Calculated properties

Calculations on Hf on Si's site next to interstitial H in alpha-quartz SiO2 in P3221 (charge 0, spin 1/2, about C1 symmetry, nucleus: O with 1 Si at 1.60 Å and 1 Hf at 1.92 Å, 2.3 Å from the atom with the most spin) with DFT-HSE06 (remark: this charge is never the stable one) yield a net p-electron spin within the atom's projector augmented-wave sphere of 0.031 electrons.
Calculations on a pair made of P replacing Si and C replacing N in β-trisilicon tetranitride (charge +1, spin 1/2, on the N site with 3 Si at a mean 1.73 Å, about Cs symmetry, nucleus: N with 1 P at 1.66 Å and 2 Si at 1.78 Å, 2.77 Å from the atom with the most spin, mean of 2 alike) with DFT-HSE06 yield a net p-electron spin within the atom's projector augmented-wave sphere of 0.013 electrons.
With DFT-HSE06, we obtain for N on O's site next to Si on Hf's site in monoclinic HfO2 in P21/c (charge +2, spin 1/2, on the O site with 3 Hf at a mean 2.08 Å, about C1 symmetry, nucleus: O with 1 N at 1.36 Å and 2 Hf at 2.07 to 2.18 Å, 1.36 Å from the atom with the most spin) a net p-electron spin within the atom's projector augmented-wave sphere of 0.130 electrons.
With DFT-HSE06, we obtain for Ge on Zr's site in monoclinic ZrO2 in P21/c (charge +1, spin 1/2, about C1 symmetry, nucleus: O with 1 Ge at 1.88 Å and 2 Zr at 2.15 to 2.28 Å, 2.62 Å from the atom with the most spin) a net p-electron spin within the atom's projector augmented-wave sphere of 0.032 electrons.
With DFT-HSE06, we obtain for Zn replacing In in cubic indium sesquioxide (charge 0, spin 1/2, on the In site with 6 O at a mean 2.19 Å, about C2 symmetry, nucleus: O with 1 Zn at 2.10 Å and 3 In at 2.22 to 2.42 Å, with the most spin, mean of 2 alike) (remark: a lower, rearranged state exists) a net p-electron spin within the atom's projector augmented-wave sphere of 0.383 electrons.
With DFT-HSE06, we obtain for a pair made of an Al vacancy and N replacing O in α-aluminium oxide in R$\bar{3}$c (charge -1, spin 1/2, about C1 symmetry, nucleus: O with 1 N at 1.42 Å and 2 Al at 1.92 to 2.00 Å, 1.42 Å from the atom with the most spin) a net p-electron spin within the atom's projector augmented-wave sphere of 0.058 electrons.
With DFT-HSE06, we obtain for Ge replacing N in hexagonal gallium mononitride (charge 0, spin 1/2, about C1 symmetry, nucleus: N with 4 Ga at 1.93 to 1.97 Å, 3.27 Å from the atom with the most spin) a net p-electron spin within the atom's projector augmented-wave sphere of 0.049 electrons.
With DFT-HSE06, we obtain for a pair made of a native O interstitial and Si replacing Ga in monoclinic gallia (charge 0, spin 1/2, on the Ga site with 4 O at a mean 1.84 Å, about C1 symmetry, nucleus: O with 3 Ga at 1.84 to 1.93 Å, 2.18 Å from the atom with the most spin) (remark: this charge is never the stable one) a net p-electron spin within the atom's projector augmented-wave sphere of 0.095 electrons.
Calculations on Cu replacing Ti in antiferrodistortive strontium titanium oxide (charge -2, spin 1/2, about C1 symmetry, nucleus: O with 1 Ti at 1.80 Å, 1 Cu at 2.07 Å and 4 Sr at 2.60 to 2.87 Å, 2.07 Å from the atom with the most spin) with DFT-HSE06 (remark: some of the distortion may be the host's own) yield a net p-electron spin within the atom's projector augmented-wave sphere of 0.021 electrons.
Calculations on a vacancy of Zn next to a vacancy of Zn in InGaZnO4 in P2/m (Ga and Zn ordered in rows, charge -1, spin 1/2, about C1 symmetry, nucleus: O with 1 O at 1.31 Å and 1 Ga at 2.00 Å, 1.31 Å from the atom with the most spin) with DFT-HSE06 yield a net p-electron spin within the atom's projector augmented-wave sphere of 0.385 electrons.
With DFT-HSE06, we obtain for a pair made of H at an interstitial site and H at an interstitial site in rutile titanium(IV) oxide in P4$_2$/mnm (charge +1, spin 1/2, about C1 symmetry, nucleus: O with 3 Ti at 1.89 to 2.04 Å and 1 H at 2.01 Å, 2.04 Å from the atom with the most spin) (remark: this charge is never the stable one) a net p-electron spin within the atom's projector augmented-wave sphere of -0.008 electrons.
With DFT-HSE06, we obtain for Cu on Hf's site in HfZrO4 in Pc (polar orthorhombic phase, Hf and Zr in alternate (001) planes, charge +2, spin 3/2, about C1 symmetry, nucleus: O with 2 Hf at 2.09 to 2.14 Å, 1 O at 2.19 Å and 1 Zr at 2.19 Å, 5.66 Å from the atom with the most spin) (remark: a lower, rearranged state exists) a net p-electron spin within the atom's projector augmented-wave sphere of 0.301 electrons.